DFT-r2SCAN predicts that molybdenum iron phosphide (MoFeP) [Pnma] has a first-step mass gain due to S uptake of 11.7 %.